First-principles data

With DFT (LDA), we obtain for C9H5N (P-1, triclinic) (at 4 GPa) a hole mass (harmonic mean over directions) of 2.234 m_e.
With DFT-r2SCAN, we obtain for TiSi4C5 (R3m, rhombohedral) a hole mass (harmonic mean over directions) of 0.842 m_e.
With DFT-r2SCAN, we obtain for zirconium(IV) molybdate (C2/m, monoclinic) (-1.6% uniaxial strain along [001]) a hole mass (harmonic mean over directions) of 2.220 m_e.
Calculations on CsAlS2 (C2/c) with DFT-r2SCAN yield a hole mass (harmonic mean over directions) of 1.918 m_e.
Calculations on V2OH2F2 (C2/c) (+3.6% shear strain between [010] and [001]) with r²SCAN+rVV10 (remark: doubtful) yield a hole mass (harmonic mean over directions) of 4.512 m_e.
Calculations on MgK2SnS4 (P-42m, tetragonal) (on the lattice of MgAg2SnS4) with DFT-r2SCAN (remark: doubtful) yield a hole mass (harmonic mean over directions) of 2.080 m_e.
With rVV10, we obtain for C46H26Br6N8O12 (P-1, triclinic) (at 2 GPa) (remark: doubtful) a hole mass (harmonic mean over directions) of 3.491 m_e.
With LAK, we obtain for tetragonal BiOBr (P4/nmm) a hole mass (harmonic mean over directions) of 1.062 m_e and a median energy of the optical transitions of 6.352 eV.
With MGGAC, we obtain for Sc2Ni2O7 (Fd-3m) a hole mass (harmonic mean over directions) of 1.308 m_e.
Calculations on B6As5Sb (Cm, monoclinic) (+2% biaxial strain in the (001) plane) with DFT-r2SCAN yield a hole mass (harmonic mean over directions) of 0.218 m_e, an energy relative to the unstrained cell of 10.64 meV/atom and a mean in-plane stress, positive in tension of 5.773 GPa.
Calculations on LiBeP (P6_3/mmc, hexagonal) with DFT-PBEsol yield a hole mass (harmonic mean over directions) of 0.464 m_e.
With r²SCAN+D3(BJ)-ATM, we obtain for CaMgV2O7 (C2, monoclinic) (remark: doubtful) a hole mass (harmonic mean over directions) of 4.238 m_e.
With HSE06+D3, we obtain for elemental nitrogen (P6_3/mmc, hexagonal) (-2% biaxial strain in the (0001) plane) (remark: doubtful) a hole mass (harmonic mean over directions) of 3.387 m_e.
Calculations on Cu2AuInTiSe4 (P-42m) with TPSS (remark: doubtful) yield a hole mass (harmonic mean over directions) of 0.771 m_e.
With DFT-PBEsol, we obtain for BaCdTiSe4 (P2_1/m, monoclinic) (+2% biaxial strain in the (100) plane, other dimensions held) a hole mass (harmonic mean over directions) of 0.923 m_e, an energy relative to the unstrained cell of 3.623 meV/atom and a mean in-plane stress, positive in tension of 1.022 GPa.
Calculations on cadmium carbodiimide (R-3m, rhombohedral) (-2.4% biaxial strain in the (0001) plane) with vdW-DF-cx (remark: doubtful) yield a hole mass (harmonic mean over directions) of 0.815 m_e.